Computed values

We ran r2SCAN+rVV10 on vacancy-compensated Ca-doped Pca2₁ ZrO2, Ca on 3.12% of cation sites and vacancies on 1.56% of O sites ((001)-oriented film at -1% epitaxial strain, biaxial, one Zr31CaO63 special quasirandom structure, uniform switching through the Pbcm phase, oxygen ions passing through the cation planes) (remark: not checked against measurements) and found that its barrier height for polarization switching is 131.7 meV per formula unit, its reaction energy of polarization switching, E_final − E_initial, without dopant rearrangement is -0.1 meV per formula unit and its Ps along c (ΔP/2) is 64.5 μC/cm2.